{"formula": "AgGaP2S6", "sg": "C2", "xc": "HSE06+BSE", "lowest direct exciton binding energy [eV]": 0.295}
{"formula": "LiNbO3-type ZnTiO₃", "sg": "R3c", "case": "Mn-for-Zn substitution (MnZn), 12.5% Mn doping", "xc": "DFT-r2SCAN", "unit-cell parameter a [angstrom]": 5.103, "cell length c [angstrom]": 13.76, "mean distance between the dopant and its 6 nearest neighbours [angstrom]": 2.153, "relative variation of the volume per atom [%]": 0.492}
{"formula": "WPd₄(001) slab", "sg": "I4/m", "case": "9.6 Å thick film", "xc": "DFT (LDA)", "remark": "doubtful: it includes the strain energy of another functional's geometry", "surface energy σ [J/m²]": 2.68}
{"formula": "Y3Au2Ga", "sg": "P4/mmm", "case": "(110) surface, 5.0 Å film", "xc": "SG4", "work function [eV]": 3.25}
{"formula": "LaCoN₃", "sg": "P1̄", "xc": "PBEsol+DMFT", "largest screened d-shell local moment in the paramagnetic phase [Bohr magnetons]": 0.173, "largest instantaneous d-shell magnetic moment [Bohr magnetons]": 1.376}
{"formula": "ScMnGe", "sg": "P4/nmm", "xc": "PET-OMat-S (machine-learned potential)", "arithmetic mean of the Voigt and Reuss shear moduli [GPa]": 55.06, "Hill-averaged Young's modulus [GPa]": 140.0, "elastic tensor component C11 [GPa]": 147.5, "elastic tensor component C12 [GPa]": 97.64, "elastic tensor component C13 [GPa]": 62.64, "elastic tensor component C33 [GPa]": 179.3}
{"formula": "SrCa₃Ag₄", "sg": "Pmm2", "xc": "TASK", "electronic DOS in a window of about ±0.4 eV centered on the Fermi energy [states/eV per atom]": 0.495}
{"formula": "NbAuAl", "sg": "P63/mmc", "case": "(11-20) surface, 8.8 Å film", "xc": "DFT-r2SCAN", "work function [eV]": 4.68}
{"formula": "RbK₃Na₂As₂", "sg": "P3m1", "case": "neutral vacancy on the Na sublattice (VNa) (site 2 of 2), simulation box of 32 atoms", "xc": "DFT-r2SCAN", "net magnetic moment of the simulation cell (spin only) [Bohr magnetons]": 1, "highest spin moment of any atom [Bohr magnetons]": 0.230}
{"formula": "AuAg(101̄1) slab", "sg": "P3̄m1", "case": "9.6 Å thick film", "xc": "DFT-PBEsol", "surface energy σ [J/m²]": 1.11}
{"formula": "TiPdNi₄", "sg": "F4̄3m", "case": "neutral Ti-on-Pd antisite (TiPd), supercell size: 24 atoms, reference: pure elements", "xc": "DFT-HSE06", "remark": "doubtful: it includes the strain energy of another functional's geometry", "formation enthalpy [eV]": -0.67}
{"formula": "TiRu₂Ni", "sg": "P4/mmm", "xc": "vdW-DF2", "electronic DOS in a window of about ±0.4 eV centered on the Fermi energy [states/eV per atom]": 0.959}